Simulation summary

When magnesium zinc oxide (Mg3Zn2O5) (space group C2/m, no. 12) (+1.5% (010) biaxial strain) is calculated with MACE-MPA-0 (machine-learned potential), the lowest zone-centre optic mode frequency (negative when imaginary) is 122.5 cm^-1.

We ran PET-MAD-S 1.6 (machine-learned potential) on Al3GaAs2Sb2 (space group P-4m2, no. 115) and found that its bulk modulus is 59 GPa.

When beryllium cadmium zinc telluride (BeCdZn2Te4) (space group R3m, no. 160) is calculated with r²SCAN, the average volume per atom is 28.7 Å³ per atom.

When InSr2SbO6 (space group C2/m, no. 12) is calculated with optB88-vdW, the E_f is -2.48 eV per atom.